HSE06 run on Sr2BaONF [Pnma], NSP calculation finished: atomic volume = 20 Å^3/atom
r²SCAN run on NiFeAs [Pm] finished: atomic volume = 13 Å^3/atom
r²SCAN+rVV10 run on MnIrBi4 [P21212] finished: atomic volume = 26 Å^3/atom
r²SCAN run on Sc8Gd7BaHO15 [Cm] finished: atomic volume = 18 Å^3/atom